Simulation summary

We ran DFT (PBE) on the (100) surface of CuCrF4 (space group Cmmm) (13.5 Å film) and found that its specific surface energy is 0.72 J m-2.
We ran PBE+D3 on the (111) surface of fluorite-type LuH2 (space group Fm-3m) (8.7 Å film) (remark: doubtful: it includes the strain energy of another functional's geometry) and found that its specific surface energy is 1.23 J m-2.
When the (110) surface of LiCa2Mg (space group Fm-3m) (5.6 Å film) is calculated with PET-OMat-S (machine-learned potential), the specific surface energy is 0.42 J m-2.
We ran EAM (force field) on the (110) surface plane of elemental silver (t$_{film}$ = 5.7 Å) and found that its specific surface energy is 0.76 J m-2. In experiments on Ag (Fm-3m), the mean surface energy is 1.13 J/m² (solid-vapor interface).
We ran DFT (PBE) on the (001) surface of KMnS2 (space group C2/c) (7.3 Å film) and found that its specific surface energy is 0.54 J m-2.
We ran r2SCAN meta-GGA on the (001) surface of YB12 (space group Fm-3m) (7.5 Å film) (remark: doubtful: it includes the strain energy of another functional's geometry) and found that its specific surface energy is 3.94 J m-2.
We ran DFT (PBEsol) on the (11-20) surface of NiFe (space group P-6m2) (6.2 Å film) and found that its specific surface energy is 2.62 J m-2.
We ran PET-OMAD-S (machine-learned potential) on the (010) surface plane of orthorhombic Ta$_{5}$WC$_{6}$ (space group #65) (t$_{film}$ = 20.1 Å) and found that its specific surface energy is 1.50 J m-2.